First-principles data

The reaction HfCl4 → HfCl3* + Cl* at a full inhibitor layer of ethanol (bound by EtOH → C2H5O* + ½ H2; 6.7 per nm²), less one molecule per cell, on TiN (100), bare (1.78 nm² surface unit cell, gas-phase pressure of 10 Pa) was studied in transition-state theory on optB88-vdW//r2SCAN+rVV10 (remark: not checked against measurements; from a constrained structure, not a true saddle; the rate leaves out the wait in a deeper state, so may be far too fast; the top may be a constrained point on the way into the layer; with estimated vibrations), where its log10(r$_{net}$ / s⁻¹) per site at 150 °C, competing reactions neglected equals 3.2, its log10(r$_{net}$ / s⁻¹) per site at 250 °C, competing reactions neglected equals 2.5 and its log10(r$_{net}$ / s⁻¹) per site at 350 °C, competing reactions neglected equals 2.1.

Within r2SCAN+rVV10, Al-substituted polar orthorhombic HfO$_{2}$ with Al on 6.25% of cation sites and 1.56% of the O sites vacant to compensate it ((001) film, equibiaxial strain -3%, one SQS realization (Hf$_{30}$Al$_{2}$O$_{63}$), lowest unconstrained path found for polarization switching in 32 f.u.) (remark: not checked against measurements; the path passes a structure below both polar states) is found to have an energy barrier to polarisation reversal, ΔE$_{b}$ of 36.6 meV per formula unit.

AlMe2Cl adsorbed on bare anatase TiO2(001) (coverage 0.78 per nm², intact) was studied in ωB97M-V//r2SCAN+rVV10 (remark: not checked against measurements; the real surface's reconstruction is left out; at best metastable, as a reacted form is lower in r2SCAN+rVV10), where its adsorption energy relative to half a free dimethylaluminium chloride molecule, [AlMe2Cl]2 equals -2.42 eV.

Within ωB97M-V//ωB97X-D3(BJ), gaseous In(OH) (name: hydroxoindium) (remark: more diffuse functions might bind the anion more) is found to have a contribution of indium 5p atomic orbitals to the molecular orbital holding the excess electron in the relaxed anion of 96 % and an rms radius of the anion orbital holding the extra electron after geometry relaxation of 3.0 Å.

subsurface nitrogen occupying an interstitial position in Ru(0001) (1.7 nitrogen atoms per nm², in the most stable of the sites lying up to 2.15 Å under the surface) was studied in rev-vdW-DF2, where its Δz of N from the topmost clean-surface atoms (positive outward) equals -1.10 Å, its shortest d(N–Ru) equals 1.81 Å and its partial charge on N from Bader analysis equals -0.84 e.

one platinum atom on an unsupported 1T-HfSe$_{2}$ monolayer with two selenium vacancies, one on each side, at the closest possible distance was studied in HSE06+rVV10 on r2SCAN+rVV10 geometries (remark: the same calculation in r2SCAN+rVV10 missed its lab check; the empty opening is metastable), where its binding energy at the most stable site, relative to the free atom (positive = bound) equals 7.38 eV and its energy of the lowest-energy site referenced to the adatom on the pristine sheet equals -3.05 eV.

H_i in a-Ga$_{2}$O$_{3}$ (simulation cell of 180 atoms, sample ID 1) was studied in HSE06 + transition-state theory with r2SCAN prefactors (remark: a learned potential made the glass; the activation energy is too high, to judge by measurements), where its Arrhenius E$_{a}$ of defect diffusivity D, charge +1, 100–400 °C equals 1.45 eV and its log10 of the pre-exponential factor of the diffusion coefficient in cm²/s, q = +1, from 100 to 400 °C equals -0.2.

the gas-phase dissociation SnCl2(OMe)⁻ → SnCl2⁻ + OCH3 was studied in ωB97M-V//ωB97X-D3(BJ) (remark: not checked against measurements), where its dissociation energy D_0 equals 3.50 eV.

Within r2SCAN + T-matrix and Boltzmann transport, Ca replacing Si in beta-silicon nitride (space group P6$_{3}$/m) (q = -2, without phonon-carrier scattering, orientational average) (remark: this method missed its lab check on dopants that give free carriers; the defect's scattering is probably a little low; rough, as it's largely extrapolated to long waves; this method makes the pure crystal's conductivity far too high) is found to have a phononic thermal conductivity at 300 K with 1 × 10²¹ defects per cubic centimetre of 17.8 W m⁻¹ K⁻¹.

the gas-phase ion-pair dissociation e⁻ + CClBr$_{3}$ → CClBr$_{2}$⁺ + Br⁻ + e⁻ was studied in PBE0-D3(BJ)//ωB97X-D3(BJ) (remark: not checked against measurements), where its E$_{th}$ (thermochemical, 0 K) equals 6.79 eV.

ThCr2Si2-type ScCo$_{2}$Si$_{2}$ (single-crystalline, (101) top surface, in-plane current with I ⟂ [010], specularity parameter p = 0 at all surfaces) was studied in r2SCAN + a Boltzmann size-effect model (remark: not checked against measurements; its bulk resistivity comes from a calculation that missed its lab check), where its resistivity at 295 K for a film thickness of 5 nm equals 19.5 μΩ-cm, its resistivity at 295 K for a film thickness of 10 nm equals 15.0 μΩ-cm and its resistivity at 295 K for a film thickness of 20 nm equals 12.6 μΩ-cm.

Within r2SCAN-D4//ωB97X-D3(BJ), the gas-phase dissociative electron attachment e⁻ + MoCpCl(CO)3 → MoCpCl(CO)2⁻ + CO (remark: not checked against measurements) is found to have an E$_{th}$ (thermochemical, 0 K) of -0.87 eV.

InGaZnO$_{4}$:Sn (R3m, 11.1% substitution on the Zn site, [Sn] = 1.4×10²¹ cm⁻³) (crystal with separate Ga and Zn layers, neutral dopants in a periodic supercell, undoped r2SCAN lattice parameters, without SOC) was studied in HSE06 on r2SCAN geometries (remark: not checked against measurements; its carriers just fill a band of the ordered array, and might be free in a random alloy), where its theoretical E$_{g}$(doped) − E$_{g}$(undoped), taken between host-like band edges equals -0.452 eV and its theoretical doped-supercell band gap (filled to empty bands, sampled k-points) equals 0.693 eV.

Within r2SCAN with spin–orbit coupling, orthorhombic La$_{3}$Ru$_{8}$B$_{6}$ (space group Fmmm) (structure optimized with r2SCAN, axes chosen so that c > b > a) is found to have a ρλ along the a axis at constant λ of 11.7 ×10⁻¹⁶ Ω m², a product of bulk resistivity and electron mean free path for current along b, with constant mean free path of 20.6 ×10⁻¹⁶ Ω m², a product of bulk resistivity and electron mean free path for current along c, with constant mean free path of 20.7 ×10⁻¹⁶ Ω m² and a ρ$_{0λ}$ from the directionally averaged conductivity in the constant-mean-free-path approximation of 16.4 ×10⁻¹⁶ Ω m².

a free-standing (011) slab of polar orthorhombic (Pca21) ZrO$_{2}$ with 4 cation layers (polar c axis, OH⁻ groups added to the positive face and H⁺ ions to the negative face, 1 of each per 38 Å² surface cell) was studied in r2SCAN+rVV10 (remark: not checked against measurements; sensitive to the arrangement of H), where its vacuum level step across the film (positive-polarization side minus negative-polarization side) equals 1.04 eV.

Within PBE0-D3(BJ)//ωB97X-D3(BJ), dissociative electron attachment to gas-phase PHF yielding H⁻ and PF (remark: not checked against measurements) is found to have an E$_{th}$ (thermochemical, 0 K) of 2.42 eV.

N2O adsorbed on Si(100)-(2×1), with one F on each dimer atom (coverage 0.85 per nm², intact) was studied in rev-vdW-DF2//r2SCAN+rVV10 (remark: not checked against measurements; at best metastable, as a reacted form is lower in r2SCAN+rVV10), where its adsorption energy E$_{ads}$ (negative = exothermic) equals -0.30 eV.

Within HSE06+rVV10 on r2SCAN+rVV10 geometries, an isolated V atom on free-standing Stone-Wales-defected graphene (remark: not checked against measurements; assumes that the spin changes freely) is found to have a through-plane migration barrier across the sheet from the landing site of 3.54 eV.

the gas-phase EI fragmentation H$_{3}$PO$_{3}$ + e⁻ → [PO(OH)$_{2}$]⁺ + H + 2e⁻ (parent molecule: phosphonic acid) was studied in B2GP-PLYP-D3(BJ)//ωB97X-D3(BJ) (remark: not checked against measurements), where its E$_{th}$ (thermochemical, 0 K) equals 11.92 eV.

Within HSE06 (partly with r2SCAN force constants) + T-matrix and Boltzmann transport, Cl on N's site in wurtzite AlN (space group P63mc) (neutral, Cl relaxed off the site, 1e20 defects/cm³, averaged over directions) (remark: the same calculation in r2SCAN missed its lab check; the change in the bonds probably reaches beyond the atoms calculated) is found to have a decrease in the lattice contribution to the thermal conductivity at 300 K of 73 % and a 300 K thermal resistivity rise due to defects of 8.1 m K/kW.

Within HISS, an O vacancy with added H near the interface of SiO2 on the polar faces of GaN (Ga-face (0001) GaN/a-SiO$_{2}$ interface 1, 0.7 Å into the SiO$_{2}$) (remark: one site in one model; the passivant doesn't stay bonded at the defect; not checked against measurements) is found to have a binding energy with respect to free atomic hydrogen (positive if favorable) for a Fermi level at the GaN valence band edge of 4.20 eV.

Within ωB97M-V/C-PCM//B3LYP-D4, the aqueous oxidation of the Si-H bond of Si(SiH3)(CH3)(OH)-H (a cluster model of silicon with carbon) by H2O2 (3 additional explicit water molecules, 1 M etchant, single-step oxidation, alternative to the lowest pathway found) (remark: this method missed its lab check; probably too high, as this functional overestimates saddles with a long O-O bond) is found to have a maximum Gibbs energy rise from the reactants or any minimum to a later transition state at 25 °C of 162.5 kJ/mol.

Within r2SCAN ΔSCF on r2SCAN+rVV10 geometries, a Ga atom (in CH3Ga; bonded to C, and to 3 O of the surface) of the adsorbed product of the step O-H* + O-GaMe2* → (O)2GaMe* + CH4 (earlier: GaMe3 binds at O-H and loses Me as CH4) on amorphous InGaZnO$_{4}$ bearing 6.9 OH groups per square nanometer (surface coverage 0.86 nm⁻²) (remark: its lab check passed, but had no case like this; one small patch, and a learned potential made the glass; the surface is metastable, as it has a lower form; its calibration, in a metal, may not carry over; the product may have lower forms) is found to have a Ga 2p3/2 BE (vs. E$_{vac}$ of the adsorbate-free surface, one-point calibration to experiment) of 1122.08 eV.

Within DD-r2SCAN, a vacancy on the Zn sublattice in wurtzite zinc oxide (space group P6$_{3}$mc) (net spin moment: 3 μB for charge +1, 2 μB for charge 0) (remark: such values missed their lab check) is found to have a Franck–Condon relaxation energy in charge state +1 after a vertical transition from charge state 0 of 0.76 eV, an electron–phonon coupling strength (Huang–Rhys factor) in charge state +1, from the geometry of charge state 0 of 25, an effective harmonic phonon energy of the q = +1 potential energy curve in the +1/0 configuration coordinate diagram of 25 meV, a Franck–Condon relaxation energy in charge state 0 after a vertical transition from charge state +1 of 0.93 eV, an electron–phonon coupling strength (Huang–Rhys factor) in charge state 0, from the geometry of charge state +1 of 27 and an effective harmonic phonon energy of the q = 0 potential energy curve in the +1/0 configuration coordinate diagram of 29 meV.